Simulation summary

Sr3SiO5 in I4/mcm, tetragonal, (100) surface plane, Sr termination above 2 O, from the bulk band edges by HSE06 hybrid DFT (remark: The ionisation energy lies outside the usual range, so it may be wrong) -> E_vac − E_VBM 2.4 eV
CuZn2IrO6 in P2_1/c, monoclinic, (10-2) surface plane, a half layer of Cu termination above O, from the bulk band edges by HSE06 hybrid DFT -> E_vac − E_VBM 6.6 eV
SrP7 in P2_1/c, monoclinic, (001) surface plane, P termination above P, P, P, P and P, from the bulk band edges by HSE06 hybrid DFT -> E_vac − E_VBM 5.8 eV
Rb3Tm2Cu4Br13 in Pn-3, cubic, (100) surface plane, Rb3Br4 (out of Rb3Br5) termination above 2 Cu, from the bulk band edges by HSE06 hybrid DFT (remark: 4f levels left out) -> E_vac − E_VBM 5.7 eV
double perovskite Sr2NiMoO6 in I4/m, tetragonal, (001) surface plane, Sr2O2 termination above NiMoO4, from the bulk band edges by r2SCAN+U -> E_vac − E_VBM 4.4 eV
C4H16I4N2O2Pb in P2_1/c, monoclinic, (100) surface plane, OH termination above H, H and H, from the bulk band edges by HSE06 hybrid DFT -> E_vac − E_VBM 5.9 eV
bixbyite Dy2O3, (110) surface plane, DyO2 termination above O, from the bulk band edges by r2SCAN meta-GGA (remark: 4f levels left out) -> E_vac − E_VBM 5.3 eV
PbSnTe2 in R3m, rhombohedral, (10-14) surface plane, Pb termination above Te, from the bulk band edges by r2SCAN+rVV10 -> E_vac − E_VBM 4.4 eV
ZnNi4O5 in Immm, orthorhombic, (010) surface plane, ZnNi4O5 termination above ZnNi4O5, from the bulk band edges by r2SCAN+U -> E_vac − E_VBM 5.1 eV
GeSi3O8 in P3_221, trigonal, (10-10) surface plane, a half layer of Si termination above 2 O, from the bulk band edges by HSE06 hybrid DFT -> E_vac − E_VBM 9.2 eV
Cu4In3AlSe8 in P1, triclinic, (01-5) surface plane, 2 Se termination above Cu4In3AlSe6, from the bulk band edges by r2SCAN meta-GGA -> E_vac − E_VBM 5.1 eV
rock-salt MgSe in Fm-3m, cubic, (210) surface plane, a half layer of MgSe termination above MgSe, from the bulk band edges by HSE06 hybrid DFT -> E_vac − E_VBM 5.7 eV
Ga2Te3 in Cc, monoclinic, (010) surface plane, GaTe2 termination above Te, from the bulk band edges by r2SCAN+rVV10 -> E_vac − E_VBM 5.0 eV
orthorhombic MgB12C2, (010) surface plane, a half layer of Mg termination above BC, from the bulk band edges by r2SCAN meta-GGA -> E_vac − E_VBM 5.2 eV
ZrVO4 in C2/m, monoclinic, (001) surface plane, O termination above O and ZrV, from the bulk band edges by r2SCAN+U -> E_vac − E_VBM 6.4 eV
RhVO4 in Cmcm, orthorhombic, (001) surface plane, a half layer of Rh termination above O, from the bulk band edges by r2SCAN meta-GGA -> E_vac − E_VBM 5.7 eV
CsTmSiS4 in P2_12_12_1, orthorhombic, (001) surface plane, Cs termination above S, from the bulk band edges by HSE06 hybrid DFT (remark: 4f levels left out) -> E_vac − E_VBM 4.2 eV
Cu2CdGeSe3S in Cm, monoclinic, (010) surface plane, a half layer of CuSe termination above CuSe, from the bulk band edges by r2SCAN meta-GGA -> E_vac − E_VBM 5.5 eV
SrLaO2(O2) in Cm, monoclinic, (11-1) surface plane, O termination above O and SrLa, from the bulk band edges by HSE06 hybrid DFT -> E_vac − E_VBM 6.8 eV
Cu2Ga2TeSe3 in C2, monoclinic, (11-1) surface plane, CuGaTeSe termination above Cu, from the bulk band edges by HSE06 hybrid DFT -> E_vac − E_VBM 5.4 eV
SrCu2GeS4 in P3221, (0001) surface, ending in half a plane of Sr over S, from the bulk band edges by r2SCAN meta-GGA -> E_vac − E_VBM 3.7 eV
SrCrP2O7 in P2_1/c, monoclinic, (001) surface plane, O termination above Sr, from the bulk band edges by HSE06 hybrid DFT -> E_vac − E_VBM 5.5 eV
57R-SiC in R3m, rhombohedral, (10-11) surface plane, SiC termination above SiC, SiC and Si2C2, from the bulk band edges by r2SCAN meta-GGA -> E_vac − E_VBM 5.9 eV; vs experiment: SiC (phase not stated): ionisation energy 6.5 eV (approximate value)
Ba2UO2(PO4)2 in P-1, triclinic, (001) surface plane, P termination above O, from the bulk band edges by r2SCAN meta-GGA -> E_vac − E_VBM 8.0 eV